Computed values

When lanthanum tantalum silicide (LaTaSi3) (space group #194) is calculated with r²SCAN, the average QTAIM charge of La is 1.53 e, the average QTAIM charge of Ta is 0.83 e and the average QTAIM charge of Si is -0.78 e. When PuZnPO (space group R-3m) is calculated with r²SCAN, the average QTAIM charge of Pu is 1.94 e, the average QTAIM charge of Zn is 0.64 e, the average QTAIM charge of P is -1.24 e and the average QTAIM charge of O is -1.34 e. We ran r²SCAN on the Ti-Os-Be compound Ti5Os4Be (space group #123) and found that its average QTAIM charge of Ti is 1.43 e, its average QTAIM charge of Os is -1.67 e and its average QTAIM charge of Be is -0.45 e. We ran r2SCAN+rVV10 on C20H16N4O4 (space group P-1) and found that its average QTAIM charge of C is 0.36 e, its average QTAIM charge of H is 0.21 e, its average QTAIM charge of O is -1.26 e and its average QTAIM charge of N is -1.37 e. We ran r²SCAN on gold tin germanide (Au5Sn2Ge2) (space group #12) and found that its average QTAIM charge of Au is -0.51 e, its average QTAIM charge of Sn is 0.74 e and its average QTAIM charge of Ge is 0.53 e. When strontium rhodium iridium germanide (Sr2RhIr3Ge4) (space group #115) is calculated with r²SCAN, the average QTAIM charge of Sr is 1.41 e, the average QTAIM charge of Rh is -0.53 e, the average QTAIM charge of Ir is -1.13 e and the average QTAIM charge of Ge is 0.27 e. When RbHg2InBr8 (space group P-1) is calculated with r2SCAN+rVV10, the average QTAIM charge of Rb is 0.87 e, the average QTAIM charge of Hg is 0.74 e, the average QTAIM charge of In is 1.52 e and the average QTAIM charge of Br is -0.48 e. We ran r²SCAN on the Ce-Al compound Ce3Al (space group #221) and found that its average QTAIM charge of Ce is 0.44 e and its average QTAIM charge of Al is -1.33 e.